DFT results

r²SCAN gives Ca2Zn3Al5 in Ibam an interband ε2 (3 eV) of 24 and an interband ε2 (5 eV) of 4.6.